gaseous PdCp2, name: bis(cyclopentadienyl)palladium | ωB97M-V//ωB97X-D3(BJ) (remark: a ground state's spin is unsure; a structure keeps a stray imaginary mode) | change in the cation's energy on relaxing from the neutral's geometry -0.37 eV